* amorphous In-Ga oxide (In:Ga = 3:1), O atom (bonded to 3 In and 1 Ga; 2.89 Å from the defect) at an O vacancy holding one H (charge +1; as H on metal; the missing O was bonded to 2 In and 2 Ga; nearest metals Ga at 2.0 Å, In at 2.1 Å, Ga at 2.3 Å, In at 2.7 Å and Ga at 3.3 Å): HSE06 on r2SCAN geometries (remark: such values missed their lab check; a learned potential made the glass) ¹⁷O quadrupolar coupling constant C_Q -4.41 MHz
* a-InGaZnO₄ (low density, 5.53 g/cc), O atom (bonded to 1 Ga and 2 Zn; to 1 In, 1 Ga and 2 Zn without the defect; 2.90 Å from the defect) at an O vacancy holding one H (charge -1; as H on metal; the missing O was bonded to 2 In and 1 Ga; nearest metals Ga at 2.0 Å, In at 2.6 Å, In at 2.9 Å, Ga at 2.9 Å and Zn at 3.3 Å): LAK on r2SCAN geometries (remark: such values missed their lab check; a learned potential made the glass; metals trap two of the electrons, and in HSE06 such forms are almost never as stable as charge +1) ¹⁷O quadrupolar coupling constant C_Q -4.43 MHz